First-principles data

- bare m-HfO₂(1̄11) surface, one impact of a neutral 50 eV Xe atom, perpendicular impact on a slab at 0 K, lateral offsets of 0.80 Å from O lying 1.2 Å below the uppermost host atom and 1.59 Å from Hf lying 1.2 Å below it, depth negative above that atom: r2SCAN molecular dynamics (remark: one trajectory, not a mean) depth of the projectile (at 1.3 fs) -3.34 Å, depth of the projectile (at 8.9 fs) -2.69 Å, depth of the projectile (at 16.5 fs) -2.04 Å, depth of the projectile (at 24.1 fs) -1.39 Å, depth of the projectile (at 31.8 fs) -0.74 Å, depth of the projectile (at 40.4 fs) -0.10 Å
- ZnInGaO4 in R3m, Co on In's site, ordered model, charge +1, 1 unpaired electron: DFT-r2SCAN distance from Co to O (the 3 nearest O) 1.94 Å, stretching force constant between Co and O (the 3 nearest O) 3.8 eV/Å², distance from Co to O (the 4th to 6th nearest O) 1.96 Å, stretching force constant between Co and O (the 4th to 6th nearest O) 3.6 eV/Å²
- α-cristobalite SiO2(101) with 4.9 F per nm², N atom (in C6H18N3Zr; bonded to 2 C and Zr; one of 2 alike) of reacted Zr(NMe2)4 (split into C6H18FN3Zr (with F from the slab, on O and Si) and C2H6N (on Si)), coverage 0.61 per nm²: r2SCAN ΔSCF on r2SCAN+rVV10 geometries (remark: its lab check passed, but had no case like this; other products may be lower) core-level N 1s binding energy (from the vacuum level of the adsorbate-free surface, calibrated to one measured line) 404.14 eV
- Ru(0001) (clean surface), C atom (bonded to H, 2 C and Hf; C-C 1.43 to 1.46 Å, C-Hf 2.38 Å) of intact adsorbed Hf(MeCp)2Me(OMe), at a coverage of 0.63/nm²: r2SCAN ΔSCF on r2SCAN+rVV10 geometries (remark: not checked against measurements; partly dissociated, with a bond stretched by over 18%; at best metastable, as a reacted form is lower) core-level C 1s binding-energy shift (relative to C bonded to H, 2 C and Hf in gaseous Hf(MeCp)2Me(OMe), a mean over 4 such atoms, after adding the adsorbate-free surface's work function) -0.85 eV, initial-state part of the C 1s shift (relative to C bonded to H, 2 C and Hf in gaseous Hf(MeCp)2Me(OMe), a mean over 4 such atoms, after adding the adsorbate-free surface's work function) 1.05 eV, final-state (screening) part of the C 1s shift (relative to C bonded to H, 2 C and Hf in gaseous Hf(MeCp)2Me(OMe), a mean over 4 such atoms, after adding the adsorbate-free surface's work function) -1.90 eV
- CaF2 in Fm-3m, interstitial Au: DFT-HSE06 (remark: a lower state may be missing; the guest may have taken a host atom's site; spin-orbit coupling matters here, and is left out; less sure for a partly filled d or f shell; the host's gap may be too narrow; this method missed its lab check) transition level above valence band (+2/+1) 2.34 eV, transition level below conduction band (+2/+1) 7.10 eV, transition level above valence band (+1/-1) 5.85 eV, transition level below conduction band (+1/-1) 3.59 eV
- bare TiO₂ anatase (101) surface, Si atom (bonded to H and 3 C) of intact adsorbed SiHMe3, at a coverage of 0.86/nm²: HSE06 ΔSCF on r2SCAN+rVV10 geometries (remark: its lab check passed, but had no case like this) core-level Si 2p3/2 binding energy (from the vacuum level of the adsorbate-free surface, calibrated to one measured line) 105.92 eV
- amorphous InGaZnO_x (In/Ga/Zn molar ratio 1/3/2), O atom (neighbours Ga at 1.86 Å (which has 4 O), Ga at 1.92 Å (4 O), Ga at 1.95 Å (3 O); 2.98 Å from the defect) at an O vacancy (charge 0; the missing O was bonded to 2 Ga and 1 Zn; nearest metals Ga at 1.6 Å, Ga at 1.7 Å, Zn at 1.8 Å, Ga at 3.7 Å and Zn at 3.9 Å): LAK with a full core hole on r2SCAN geometries (remark: such values missed their lab check; a learned potential made the glass) shift of the onset of the O K-edge absorption (relative to the same atom without the defect) -0.59 eV, shift of the centroid of the O K-edge absorption (relative to the same atom without the defect) 0.04 eV
- pristine InP(110), Cl atom (bonded to Mo; Cl-Mo 2.28 Å) of intact adsorbed MoO2Cl2, at a coverage of 0.68/nm²: r2SCAN+rVV10 height above the adsorbate-free surface's top heavy atom 3.7 Å
- TaAs in I41md, free-standing 0.59 nm thick (001) film, 4 atomic layers, unlike faces with the top one Ta-terminated, with 8.4 O atoms/nm² adsorbed in an ordered layer on the top face, 300 K, current along the less conductive in-plane <100> axis: PBEsol + non-self-consistent spin-orbit coupling on rescaled r2SCAN geometries (remark: not checked against measurements) ballistic conductance per width 2.95 G₀/nm, ballistic conductance per cross-sectional area 0.393 ×10¹⁵ S/m², ratio to the bulk's ballistic conductance per area 11.9, ratio to the bulk's conductivity (at the same constant relaxation time) 13.4
- the reaction Cu(P(CH3)3)Cp(g) + 1/2 HCOOH(g) → Cu(s) + CpH(g) + P(CH3)3(g) + 1/2 CO2(g): CCSD(T) with measured sublimation enthalpies reaction enthalpy at 298 K 0.19 eV
- the reaction Ir(CH2CHCH)* → Ir* + CH2CHCH* on Al/Ir-terminated IrAl(110) precovered with 5.9 Al(CH3) per nm², 1.02 nm² cell: RPBE//rev-vdW-DF2 (remark: the clean surface was searched harder than the layer; the saddle is mainly another motion than the bond's breaking) energy of the transition state less that on the clean surface, both relative to the gas 0.66 eV
- reaction Rh(acac)(cod)* → Rh(cod)* + acac* on Rh(111) precovered with 7.6 O per nm², 1.57 nm² cell, acac: acetylacetonate, cod: 1,5-cyclooctadiene: harmonic transition-state theory on rev-vdW-DF2 (remark: this method missed its lab check on clean surfaces' barriers; the layer rearranges into a higher form than its reference, and a lower one may exist; the layer has a lower arrangement that the search missed; the search may have missed a lower arrangement of the layer; may be too fast, as any rise to the separated fragments isn't counted) log10 of the forward rate constant in s⁻¹ (200 °C) 3.1, log10 of the forward rate constant in s⁻¹ (300 °C) 4.9, log10 of the forward rate constant in s⁻¹ (400 °C) 6.2
- Al₂SiO₅ in non-crystalline form, one Kr atom, site of lowest insertion energy in one supercell, nearest atom of the unperturbed glass 2.42 Å from its center, tightest contact Kr–O 2.79 Å: r2SCAN+rVV10 (remark: not checked against measurements; a learned potential made the glass; bonds of the glass change) solution energy (from the free gas, negative if bound) 0.52 eV, zero-point correction to the solution energy 0.02 eV
- HCOOH* → HCO* + OH* on CO-precovered Ir(111) (3.9 CO/nm²), cell cross-section 1.03 nm^2: rev-vdW-DF2 (remark: this method missed its lab check on clean surfaces' barriers) activation barrier from the adsorbed reactant 0.47 eV, reverse activation barrier from the separately adsorbed products 0.17 eV, energy of the transition state less that on the clean surface, both relative to the gas 0.15 eV
- hydroxylated α-Al₂O₃(0001) surface bearing 15.3 bridging OH per nm², reaction O-H* + SiF4 → O-SiF3* + HF (first ligand exchange), slab area 1.37 nm² per cell: r2SCAN+rVV10 length of the new Si-O bond in the product 1.58 Å
- the aqueous cleavage of the Si-N bond of Si(OH)3-NH2 (a cluster model of silicon nitride) by HF2⁻, no further explicit waters, etchant at 1 mol/L, associative path: ωB97M-V/SMD//B3LYP-D4 (remark: this method missed its lab check; the change with temperature is unreliable; with so few waters the barrier may be far off; ωB97M-V's Si-N barriers are far below those from measured etch rates) Gibbs energy barrier at 80 °C (largest rise from the reactants or any minimum reached first) 52.8 kJ/mol, log10 of the Eyring rate per bond in s⁻¹ (80 °C, 1 mol/L of etchant) 5.1
- AuSn in P6₃/mmc, no. 194, cleavage along the (101̄0) plane, NiAs-type structure, cut between atomic planes 1.26 Å apart, with Sn outermost on both sides, reconstructed in a cell of 4.36 × 11.21 Å: RPBE on rescaled r2SCAN geometries (remark: not checked against measurements) relaxed work of separation (both faces together, for the lowest structure found in r2SCAN) 0.752 J/m²
- freestanding ZrO₂ membrane with (100) faces and 6 cation layers, derived from the polar oIII polymorph (Pca2_1), c-axis polarization, NH-for-O substitution on both sides of the slab (1 per side, cell area 26 Å²): r2SCAN on r2SCAN+rVV10 geometries (remark: not checked against measurements; the bare film is only metastable) energy change from the bare film (per O replaced by NH, taking up NH3 and giving off H2O, negative if favorable) 1.133 eV
- 2H-AlN, defect pair of Ti on the Al site and Ca on the Al site, charge -1, spin 1/2, about Cs symmetry, nucleus: Ca with 5 N at 2.18 to 2.93 Å, part of the defect, 3.11 Å from the atom with the most spin: DD-PBE0 on HSE06 geometries (remark: the isotropic part lacks core polarization) isotropic ⁴³Ca hyperfine coupling a 0.18 MHz, axial ⁴³Ca hyperfine coupling b (A∥ = a + 2b) -0.20 MHz
- aqueous W–N bond cleavage by HF and H₃O⁺ in the WO₂(OH)-NHWO₂OH cluster model of an oxidized tungsten nitride surface, microsolvated by 3 additional H2O, c(preassociated etchant) = 1 mol/L, entering ligand first adds to the metal center: ωB97M-V/C-PCM//B3LYP-D4 (remark: this method missed its lab check; the metal has fewer neighbors than in many solids, so may react far more easily than its film; the metal may hold too few waters; ωB97M-V's barriers on metals are below measured ones; forms with a further bridge, which can be much lower, were left out) Gibbs energy barrier at 25 °C (largest rise from the reactants or any minimum reached first) 23.3 kJ/mol, log10 of the Eyring rate per bond in s⁻¹ (25 °C, 1 mol/L of preassociated etchant) 8.7
- reaction SiH2I2* → SiH2I* + I* on Si-terminated PtSi(011) (axes b < a < c) precovered with 4.4 PF3 per nm², cell cross-section 1.58 nm^2: harmonic transition-state theory on r2SCAN+rVV10//rev-vdW-DF2 (remark: the same calculation in rev-vdW-DF2 missed its lab check on clean surfaces' barriers; the layer has a lower arrangement that the search missed; the surface itself rearranges; the layer rearranges into a higher form than its reference, and a lower one may exist; the search may have missed a lower arrangement of the layer; any barrier to entering the layer is left out) log10 of the reaction probability per collision from the gas (300 °C, if the layer doesn't block it) -5.9
- monoclinic Ga₂O₃, defect pair of the O self-interstitial and the H interstitial, total spin moment of 0 μB in the +1 charge state and 1 μB in the 0 charge state: DFT-HSE06 (remark: a lower electronic state was found; one charge is never the lowest (negative U); one vibration describes it poorly; from an extrapolated curve; such values missed their lab check) Huang Rhys factor (charge 0, from the geometry of charge +1) 130
- cluster of 6 Fe atoms on pristine, unpassivated wurtzite ZnO(101̄0), not reacted with the substrate: HSE06+D3(BJ)//r2SCAN+rVV10 (remark: the same calculation in r2SCAN+rVV10 missed its lab check; a larger cell may hold a lower, longer shape; rests on an intact structure that is metastable against reacting with the surface; the program warned about an electronic state; the flat form isn't level) energy of the heaped or upright form less the flat-lying form 0.15 eV
- the aqueous cleavage of the Si-N bond of SiCl(OH)2-NHSiH3 (a cluster model of nitride with leftover Cl) by F⁻ with NH4⁺, 3 further explicit waters, etchant at 1 mol/L, its parts already together, associative path: ωB97M-V/SMD//B3LYP-D4 (remark: this method missed its lab check; the change with temperature is unreliable; ωB97M-V's Si-N barriers are far below those from measured etch rates) Gibbs energy barrier at 80 °C (largest rise from the reactants or any minimum reached first) 68.5 kJ/mol, log10 of the Eyring rate per bond in s⁻¹ (80 °C, 1 mol/L of preassociated etchant) 2.7